DFT results

We ran hybrid DFT (HSE06) on interstitial Ir in corundum (Al2O3) (charge -2, spin 1/2, about C1 symmetry, nucleus: Al with 4 O at 1.78 to 1.92 Å and 1 Ir at 2.21 Å, 2.21 Å from the atom with the most spin) (remark: a lower, rearranged state exists; the isotropic part lacks core polarization) and found that its principal ²⁷Al hyperfine coupling of smallest magnitude is -13.5 MHz, its intermediate-magnitude principal value of the ²⁷Al hyperfine tensor is -15.5 MHz and its largest-magnitude principal component of A(²⁷Al) is -15.8 MHz.
We ran hybrid DFT (HSE06) on Zr on Al's site next to a vacancy of N in wurtzite AlN (P63mc) (charge -1, spin 1/2, about Cs symmetry, nucleus: Al with 3 N at 1.92 to 1.95 Å, 2.85 Å from the atom with the most spin, mean of 2 alike) (remark: the isotropic part lacks core polarization) and found that its principal ²⁷Al hyperfine coupling of smallest magnitude is 183 MHz, its intermediate-magnitude principal value of the ²⁷Al hyperfine tensor is 188 MHz and its largest-magnitude principal component of A(²⁷Al) is 228 MHz.